Calculated properties

With r²SCAN, we obtain for Cd1 Pb3 Te4 (C2/m, no. 12) an E_f of -0.47 eV atom⁻¹.
Calculations on P2 Ru1 Sc6 (P-62m, no. 189) with PET-OMat-S (machine-learned potential) yield a bulk modulus B0 of 87 GPa.